DFT results

| Compound | Symmetry | Case | Method | Remark | Result |
|---|---|---|---|---|---|
| bare amorphous InGaZnO4 | - | C atom (bonded to 2 O and C) of intact adsorbed acetic acid, coverage 0.86 per nm² | r²SCAN ΔSCF on r²SCAN+rVV10 geometries | its lab check passed, but had no case like this; one small patch, and a learned potential made the glass; at best metastable, as a reacted form is lower; less sure, as electrons probably drifted into a level that the hole pulls down | C 1s core-level binding energy (CLBE, from the surface's pre-adsorption vacuum level, aligned to one measured peak) 294.71 eV |
| CH3C(O)OOH + SiF3(SiH3) → CH3COOH + SiF3(OSiH3) (in water) | - | undissociated molecules at 1 mol/L in pure water, no explicit solvent | r²SCAN-D4/SMD//B3LYP-D4 | checked against only a few measurements | Gibbs free energy of reaction at 25 °C -520.2 kJ/mol |
| CuAu-ordered Ga0.5Al0.5As | - | W interstitial, an ordered alloy | r²SCAN with HSE06 band edges | a lower state may be missing; spin-orbit coupling matters here, and is left out; less sure for a partly filled d or f shell | trap level E_t − E_v (+2/+1) 0.43 eV; trap depth E_c − E_t (+2/+1) 1.41 eV; trap level E_t − E_v (+1/0) 0.92 eV; trap depth E_c − E_t (+1/0) 0.93 eV |
| Mg3Hg | P63/mmc | r2SCAN structure | HSE | - | Sharvin conductance per unit area through the (0001) plane 0.333 ×10¹⁵ S/m²; Sharvin conductance per unit area through the (10-10) plane 0.402 ×10¹⁵ S/m²; Sharvin conductance per unit area through the (11-20) plane 0.403 ×10¹⁵ S/m²; Sharvin conductance per unit area through the (10-11) plane 0.385 ×10¹⁵ S/m² |